Simulation summary

Task: estimate the transition-state theory on optB88-vdW//r2SCAN+rVV10 result for the reaction O-H* + HfI4 → O-HfI3* + HI at a full inhibitor layer of acetic acid (bound by AcOH + OH* → C2H3O2* + H2O; 3.4 per nm²) on amorphous SiO2 surface bearing 4.1 OH groups per nm² (A = 1.45 nm², P = 10 Pa) (remark: not checked against measurements; one patch of a glass that a learned potential made; the slab has a lower form; with estimated vibrations).
Answer: Arrhenius activation energy of desorption of the gaseous product (250 °C) 0.44 eV and log10 of the rate constant of desorption of the gaseous product in s⁻¹ (250 °C) 10.9

Task: estimate the transition-state theory on rev-vdW-DF2//r2SCAN+rVV10 result for the reaction [C4H4N]* + MoCl5 → Cl* + [C4H4N]MoCl4 at a full inhibitor layer of pyrrole (bound by pyrrole + OH* → C4H4N* + H2O; 2.7 per nm²), less one molecule per cell, on amorphous Al2O3 with 7.2 OH per nm² (1.11 nm² cell, gas at 10 Pa) (remark: not checked against measurements; in the adsorbed product the ligand only bridges to the surface; one patch of a glass that a learned potential made; the slab has a lower form; with estimated vibrations).
Answer: Arrhenius activation energy of desorption of the gaseous product (400 °C) 0.87 eV and log10 of the rate constant of desorption of the gaseous product in s⁻¹ (400 °C) 12.0

Q: What does transition-state theory on HSE06-D3(BJ)//r2SCAN+rVV10 give for the reaction [C2H3O2]* + Ru(tmm)(CO)3 → [C2H3O2]Ru(tmm)(CO)2* + CO (Ru(tmm)(CO)3 = tricarbonyl(trimethylenemethane)ruthenium) at a full inhibitor layer of acetic acid (bound by AcOH + OH* → C2H3O2* + H2O; 6.7 per nm²), less one molecule per cell, on amorphous HfO2 surface bearing 6.7 OH groups per nm² (A = 1.19 nm², P = 10 Pa) (remark: not checked against measurements; one patch of a glass that a learned potential made; with estimated vibrations)?
A: The Arrhenius activation energy of desorption of the gaseous product (250 °C) is 0.17 eV and the log10 of the rate constant of desorption of the gaseous product in s⁻¹ (250 °C) is 12.2.

Task: estimate the transition-state theory on ωB97M-V//r2SCAN+rVV10 result for the reaction Ru(dmbd)(CO)2* + H2 → Ru(dmbd)(CO)2(H2) (which leaves the surface) on β-Si3N4(0001) with 6.0 OH and 6.0 NH per nm², carrying the product of Ru(dmbd)(CO)3 → Ru(dmbd)(CO)2* + CO (A = 1.50 nm², P = 10 Pa) (remark: not checked against measurements; the slab has a lower form).
Answer: Arrhenius activation energy of desorption of the gaseous product (250 °C) 0.51 eV and log10 of the rate constant of desorption of the gaseous product in s⁻¹ (250 °C) 12.5